DFT results

Task: estimate the HSE06 hybrid DFT result for interstitial O near the interface of SiO2 on the polar faces of 4H-SiC (model 3) (1.0 Å into the amorphous SiO2 from interface 1, the Si face, (0001), of 4H-SiC against SiO2, bonded to 2 Si at charge 0, bonded to 2 Si at charge -2) (remark: one site in one model; one charge is only metastable; its rebonding leaves an atom further out short of a bond; the defect moves or rebonds away from this site; this method missed its lab check; includes rebonding).
Answer: E_opt(-1 → 0) above E_V of 4H-SiC 0.45 eV, relaxation energy after the vertical transition from charge -1 to 0 3.87 eV and ΔQ = (Σ m_i ΔR_i²)^½ between charge states 0 and -1 6.6 amu^½ Å